DFT results

According to DD-PBE0 on HSE06 geometries, a zinc substitutional on tin adjacent to an oxygen vacancy defect (Zn_{Sn}–Vac_{O}) in cassiterite (tin dioxide) (charge +1, spin 1/2, about Cs symmetry, nucleus: Sn with 6 O at 2.06 to 2.08 Å, 4.82 Å from the atom with the most spin, mean of 2 alike) (remark: the isotropic part lacks core polarization) has an isotropic component of the tin-119 hyperfine tensor of 11.8 MHz and an A_dip(¹¹⁹Sn) (A∥ = A_iso + 2A_dip) of -0.81 MHz.